Simulation summary

rev-vdW-DF2//r2SCAN+rVV10 run on H-covered GaP(001)-2×2, neutral Zn atom on Ga's site, one H on each dimer, 1.18 nm² cell (remark: r2SCAN+rVV10 missed its lab check) finished: segregation energy from the tenth atomic layer to the second atomic layer (negative if favourable) = -0.17 eV, segregation energy from the tenth atomic layer to the fourth atomic layer (negative if favourable) = -0.17 eV, segregation energy from the tenth atomic layer to the sixth atomic layer (negative if favourable) = 0.01 eV, segregation energy from the tenth atomic layer to the eighth atomic layer (negative if favourable) = -0.02 eV
ωB97M-V//r2SCAN+rVV10 run on H-covered, 2×2-reconstructed GaP(001) surface, neutral Al atom on Ga's site, a single H on every dimer, surface cell of 1.18 nm² (remark: r2SCAN+rVV10 missed its lab check) finished: segregation energy from the tenth atomic layer to the second atomic layer (negative if favourable) = 0.03 eV, segregation energy from the tenth atomic layer to the fourth atomic layer (negative if favourable) = -0.02 eV, segregation energy from the tenth atomic layer to the sixth atomic layer (negative if favourable) = 0.00 eV, segregation energy from the tenth atomic layer to the eighth atomic layer (negative if favourable) = 0.00 eV